{"formula": "otherwise H-covered Si(001)-2×1, strained by −3.0% in its plane", "case": "reaction Cl* + H* → HCl(g) (recombinative desorption; both atoms leave one Si atom) with both atoms from the first of two neighbouring top atoms that aren't dimerised (SiH-Cl and SiH-H), 2.22 nm² cell", "xc": "HSE06-D3(BJ)//r²SCAN+rVV10", "remark": "not checked against measurements", "reaction energy (to the separated products) [eV]": 2.34, "reaction energy (to the adsorbed products, before desorption) [eV]": 2.03, "desorption energy of the gaseous product [eV]": 0.31}
{"formula": "slab model of the orthorhombic Pca21 ZrO₂ (101) surface (free-standing, 8 cation layers)", "case": "polar axis c, with 1 × (F⁻ added on the positive face and O replaced by F on the negative face) per 37 Å² cell", "xc": "r²SCAN+rVV10", "remark": "not checked against measurements", "change from the bulk in the spacing between cation layers 7 and 8 (counted from the polarization's positive face) [%]": -9.5}
{"formula": "amorphous 1:3:2 indium-gallium-zinc oxide", "case": "O atom (bonded to 2 In, 1 Ga and 1 Zn; 3.91 Å from the defect) at an O vacancy (charge +2; the missing O was bonded to 1 In and 2 Ga; nearest metals Ga at 2.2 Å, In at 2.6 Å, Ga at 3.0 Å, Zn at 3.4 Å and In at 3.5 Å)", "xc": "HSE06 on r²SCAN geometries", "remark": "such values missed their lab check; a learned potential made the glass; includes a lasting rearrangement of the glass", "quadrupole coupling C_Q of ¹⁷O [MHz]": -2.82}
{"formula": "the aqueous cleavage of the Si-O bond of SiF3-OSi(OH)2F (a cluster model of SiO2) by water (helped by H3PO4)", "case": "3 further explicit waters, etchant at 1 mol/L, associative path", "xc": "PBE0-D3(BJ)/SMD//B3LYP-D4", "remark": "this method missed its lab check; no saddle was found, so a constrained structure stands in for it", "Gibbs energy of the first transition state relative to the separated reactants (Si-O forms, 25 °C) [kJ/mol]": 30.3}